Formula	Symmetry	Method	Phonon energy below which half of the resistivity at 77 K lies [meV]
tetragonal In5Bi3	No. 140	PBEsol+SOC	4.5
cubic Sc3AlO	No. 221	DFT (r2SCAN)	22